Calculated properties

Calculations on a (110) film of CoV (about 10 Å thick, with Ru for the outermost Co) with PBEsol+DMFT yield a largest lasting moment of a d shell in the paramagnet of 0.759 μB, a largest instantaneous moment of a d shell of 1.970 μB and a mass enhancement of the quasiparticles of 1.925.